formula	symmetry	system	theory	result
Mg2HfZrCo2Ga2	P-4m2	on the lattice of Mg2HfZrRh2Ga2	DFT-PBEsol	density of states within about 0.2 eV of the Fermi level 0.729 states/eV per atom; spin polarisation near the Fermi level -18.05 %; largest spin moment on one atom 0.742 μB
Co3PdTe8	C2/m	+0.8% uniaxial strain along [010]	DFT-r2SCAN	volume 23.8 Å³ per atom